Calculations on a neutral missing As atom in AuGeAs2 (I-42d) (periodic cell with 32 atoms) with r2SCAN yield an average nearest-neighbor outward relaxation at the defect site of 0.028 Å and a maximum displacement of a host atom from its unrelaxed position of 0.404 Å.
With r2SCAN, we obtain for a neutral missing S atom (4-fold site) in Sc3S4 (I4/mmm) (periodic cell with 35 atoms) an average nearest-neighbor outward relaxation at the defect site of 0.255 Å and a maximum displacement of a host atom from its unrelaxed position of 0.313 Å.
Calculations on a neutral Si-on-Sn antisite (site 3 of 5) in Si7Ge2Sn5 (P1) (42-atom cell) with r2SCAN yield an average nearest-neighbor outward relaxation at the defect site of -0.170 Å and a maximum displacement of a host atom from its unrelaxed position of 0.192 Å.
With r2SCAN, we obtain for a neutral missing Al atom (6-fold site) in Al7Ti6 (R-3m) (periodic cell with 52 atoms) an average nearest-neighbor outward relaxation at the defect site of -0.195 Å and a maximum displacement of a host atom from its unrelaxed position of 0.223 Å.
Calculations on a neutral Ag-on-Al antisite in Al2AgZr2 (P4/mbm) (periodic cell with 40 atoms) with r2SCAN yield an average nearest-neighbor outward relaxation at the defect site of 0.037 Å and a maximum displacement of a host atom from its unrelaxed position of 0.093 Å.
Calculations on a neutral Co vacancy (site 1 of 3) in Co5PdNi6 (Cmmm) (36-atom cell) with r2SCAN yield an average nearest-neighbor outward relaxation at the defect site of -0.014 Å and a maximum displacement of a host atom from its unrelaxed position of 0.031 Å.
Calculations on a neutral C vacancy (site 1 of 2) in W4Mo2C3 (Cm) (27-atom cell) with r2SCAN yield an average nearest-neighbor outward relaxation at the defect site of -0.042 Å and a maximum displacement of a host atom from its unrelaxed position of 0.056 Å.
With r2SCAN, we obtain for a neutral missing Hf atom in Ru6Hf2C (Fm-3m) (periodic cell with 36 atoms) an average nearest-neighbor outward relaxation at the defect site of -0.065 Å and a maximum displacement of a host atom from its unrelaxed position of 0.075 Å.
Calculations on a neutral missing Ni atom in Ni3IrSc2 (R-3m) (periodic cell with 24 atoms) with r2SCAN yield an average nearest-neighbor outward relaxation at the defect site of -0.013 Å and a maximum displacement of a host atom from its unrelaxed position of 0.048 Å.
Calculations on a neutral missing Ga atom (site 5 of 7) in Ga7P3As4 (R3m) (periodic cell with 42 atoms) with r2SCAN yield an average nearest-neighbor outward relaxation at the defect site of -0.031 Å and a maximum displacement of a host atom from its unrelaxed position of 0.142 Å.
With PBEsol, we obtain for a neutral Sn-on-Au antisite in Sn3Au (C2) (periodic cell with 32 atoms) an average nearest-neighbor outward relaxation at the defect site of 0.164 Å and a maximum displacement of a host atom from its unrelaxed position of 0.259 Å.
With r2SCAN, we obtain for a neutral missing Sb atom in TiCs2Sb2 (Ibam) (periodic cell with 30 atoms) an average nearest-neighbor outward relaxation at the defect site of 0.013 Å and a maximum displacement of a host atom from its unrelaxed position of 0.279 Å.